Formula, Case, Functional, Remark, Result
bare Cu(111) slab, "reaction Hf(NMe2)4 → Hf(NMe2)3* + NMe2* (Hf(NMe2)4 = tetrakis(dimethylamido)hafnium) at a full inhibitor layer of (dimethylamino)dimethyl(octyl)silane (bound by SiMe2(nOct)(NMe2) → SiC12H28N* + ½ H2; 1.3 per nm²), 1.48 nm² cell, gas at 10 Pa", transition-state theory on rev-vdW-DF2//r2SCAN+rVV10, "not checked against measurements; an unconfirmed saddle; the inhibitors move aside, over an unknown barrier; the product can fall back, so it assumes a further step that takes 1 s; with estimated vibrations", "base-10 logarithm of the per-site net rate in s⁻¹ at 150 °C, assuming no competing reactions -29.6; base-10 logarithm of the per-site net rate in s⁻¹ at 250 °C, assuming no competing reactions -27.4; base-10 logarithm of the per-site net rate in s⁻¹ at 350 °C, assuming no competing reactions -26.0"
reaction Ru(CH3C(O)CC(CH3)O)(acac)(CO)2* → Ru(acac)(CO)2* + CH3C(O)CC(CH3)O* on Al-terminated RuAl(100), acac: acetylacetonate, harmonic transition-state theory on optB88-vdW//rev-vdW-DF2, "the same calculation in rev-vdW-DF2 missed its lab check on barriers; the barrier may be too low, as DFT didn't follow the whole path", "log10 of the reverse rate constant in s⁻¹ at 300 °C, per site at unit coverages -0.7"
decomposition of the BH adsorbate to B and H adatoms on iridium (211), -, RPBE//rev-vdW-DF2, the saddle is mainly another motion than the bond's breaking, Ea from the adsorbed reactant 0.27 eV
"SrTiO3 (perovskite, 4 f.u. cell, 1 Zr in place of Ti)", "(001) film at 0% biaxial strain, space group P1", r2SCAN+rVV10, not checked against measurements; for one orientation of the dopants, total-energy difference (strained minus stress-free cell) 2.9 meV per formula unit; mean of the two in-plane principal stresses (tension taken as positive) 1.2 GPa
gaseous VO2(OH), name: hydroxodioxovanadium, binary-encounter-Bethe (BEB) theory on Hartree-Fock orbitals with an ωB97M-V threshold, not checked against measurements; its ionization threshold is unsure; Hartree-Fock's electronic state may differ from DFT's, electron-impact total ionization cross section (TICS) at 12 eV 0.0442 Å²; electron-impact total ionization cross section (TICS) at 15 eV 0.346 Å²; electron-impact total ionization cross section (TICS) at 20 eV 1.69 Å²; electron-impact total ionization cross section (TICS) at 30 eV 3.95 Å²; electron-impact total ionization cross section (TICS) at 50 eV 6.18 Å²; electron-impact total ionization cross section (TICS) at 70 eV 7.01 Å²
gas-phase reaction AlMe(OH)2 → Al(OH)2 + Me, -, ωB97M(2)//PBE0-D3(BJ), not checked against measurements, bond dissociation enthalpy (BDE) at 298 K 354.9 kJ/mol
the gas-phase dissociative ionization e⁻ + OsI4 → OsI3⁺ + I + 2 e⁻, -, PBE0-D3(BJ)//ωB97X-D3(BJ), not checked against measurements, thermodynamic threshold (T = 0 K) 10.16 eV
β-Si3N4(0001) with 6.0 NH2 and 6.0 NH per nm², "etch step (*N)2(*NH)Si(CF3) + HCl(g) → (*N)2(*NH)SiCl + CHF3(g) (HCl replacing CF3), 1.50 nm² cell", r2SCAN+rVV10, not checked against measurements, adsorption energy ΔE_ads of the unreacted species (more negative = more strongly bound) -0.23 eV; reaction energy from separated reactants to separated products -1.16 eV; E(adsorbed products) − E(separated reactants) -1.58 eV; desorption energy E_des of the volatile product 0.41 eV